DFT (r2SCAN) predicts that Au₃Tl₂Sb₂ [P2/m] has a net magnetic moment μ of 0.0 μ_B/atom.